First-principles data

MnP-type PtGe (space group Pnma), (110) surface, 6.2 Å film; GGA-PBEsol; electron work function: 4.77 eV
Hf2Ta3VC6 (100) (space group C2/m, #12), 9.4 Å slab; r2SCAN meta-GGA; electron work function: 3.56 eV
SrPd2Ga (10-10) (space group P63/mmc, #194), 3.8 Å slab; HSEsol; electron work function: 2.97 eV
ScGeSe3 (space group Cmc21), sheet, 2 layers; r2SCAN meta-GGA; electron work function: 5.67 eV
Ba5Ga2Bi5 (space group C2/m), (110) surface, 4.5 Å film; r2SCAN meta-GGA; electron work function: 2.88 eV
Ni3B (100) (space group Cmcm, #63), 6.8 Å slab; GGA-PBEsol; electron work function: 4.89 eV
LaRuIn4, (001)-cut slab, with a thickness of about 15 Å, orientation given in the ordered crystal's own axes; optB88-vdW; electron work function: 3.54 eV
Au5Ag6Cu (001) (space group Immm, #71), 18.1 Å slab; rev-vdW-DF2; electron work function: 4.99 eV
CoNbGe2 (100) (space group P4/nmm, #129), 12.9 Å slab; GGA-PBEsol; electron work function: 4.49 eV
Y2Al3Si2 (100) (space group C2/m, #12), 9.9 Å slab; r2SCAN meta-GGA; electron work function: 3.67 eV
Ir7Rh2 (11-20) (space group P-31m, #162), 9.4 Å slab; vdW-DF2; electron work function: 5.18 eV
Ag8Ge, (100) film, about 9 Å thick; DFT-LDA; electron work function: 4.47 eV
HfNb2Si2, (100) film, about 10 Å thick (on the ordered crystal's own axes), with Ta for the outermost Nb; r2SCAN meta-GGA; electron work function: 4.35 eV
Co4Ni (space group Immm), (010) surface, 7.0 Å film; rVV10; electron work function: 4.98 eV
BaNiGe, (001) film, about 8 Å thick (on the ordered crystal's own axes); WC; electron work function: 3.62 eV
HfZr4C4N (110) (space group I4/mmm, #139), 4.6 Å slab; GGA-PBEsol; electron work function: 2.91 eV